Calculated properties

We ran r2SCAN meta-GGA on the (12-31) surface of ScTa2O6 (space group P321) and found that its surface formation energy is 1.3 J m⁻².

When the Ga5As3Te3 (132) surface (space group No. 25) is calculated with r²SCAN+rVV10, the surface formation energy is 0.7 J m⁻².

We ran r2SCAN meta-GGA on a (210) slab of NaTl3Se4 (sodium thallium selenide) (space group No. 124) (remark: perhaps lowered by a distortion) and found that its surface formation energy is 0.2 J m⁻².

We ran r2SCAN meta-GGA on the (10-10) surface of Hf5Al3C (space group P63/mcm) and found that its surface formation energy is 1.9 J m⁻².

We ran r²SCAN+rVV10 on the AgGaSeS (20-1) surface (space group No. 9) and found that its surface formation energy is 0.5 J m⁻².

When a (104) slab of Ti5Hg3 intermetallic (space group No. 123) is calculated with r2SCAN meta-GGA, the surface formation energy is 1.5 J m⁻².

When a (102) slab of Lu2BiO2 (lutetium bismuth oxide) (space group No. 139) is calculated with r2SCAN meta-GGA, the surface formation energy is 0.9 J m⁻².

We ran r2SCAN meta-GGA on the (001) surface of ZnIn2O4 (space group P4122) and found that its surface formation energy is 1.3 J m⁻².

When a (0001) slab of Nb2Be17 intermetallic (space group No. 166) is calculated with r2SCAN meta-GGA, the surface formation energy is 2.6 J m⁻².

We ran r²SCAN+rVV10 on a (110) slab of Zr5N2 (zirconium nitride) (space group No. 15) and found that its surface formation energy is 2.2 J m⁻².

We ran r2SCAN meta-GGA on the (210) surface of YIrSi (space group P213) and found that its surface formation energy is 1.7 J m⁻².

We ran r²SCAN+rVV10 on the (210) surface of LaGe (space group Pnma) and found that its surface formation energy is 1.0 J m⁻².

When the Ga3Rh(NO2)4(NO3)16 (110) surface (space group No. 1) is calculated with r²SCAN+rVV10 (remark: perhaps lowered by a distortion), the surface formation energy is 0.2 J m⁻².

When the HgGa4As4Se (0001) surface (space group No. 160) is calculated with r²SCAN+rVV10 (remark: may be polar), the surface formation energy is 0.8 J m⁻².

When the (10-12) surface of La3CuGeSe7 (space group P63) is calculated with r2SCAN meta-GGA (remark: may be polar), the surface formation energy is 0.6 J m⁻².

When the (10-12) surface of HfZr3N2 (space group P-3m1) is calculated with r2SCAN meta-GGA, the surface formation energy is 2.1 J m⁻².